Computed values

Calculations on the Mo Σ9(114) grain boundary (structure 2) with r²SCAN (our DFT code, on a learned potential's structure) yield a specific resistance AR of 0.967 fΩ m². Calculations on a Σ19(116) grain boundary in Mo with S for its roomy atom with LDA (CP2K, on a learned potential's structure, mesh ang: 28, transmission mesh ang: 130) yield a specific resistance AR of 0.918 fΩ m². With r²SCAN (CP2K, on a learned potential's structure, mesh ang: 28, transmission mesh ang: 130), we obtain for a Σ = 5 (210) CSL boundary in Cu containing a monovacancy at the site of small atomic volume a specific resistance AR of 0.145 fΩ m². Calculations on the Ru(11-23) GB with LDA (CP2K, unrelaxed, basis: double-ζ polarised, transmission mesh ang: 100) yield a specific resistance AR of 0.652 fΩ m². With LDA (SIESTA, on a learned potential's structure, single-ζ), we obtain for the Σ9(221) copper grain boundary containing an interstitial oxygen impurity at position 1 a specific resistance AR of 0.83 fΩ m².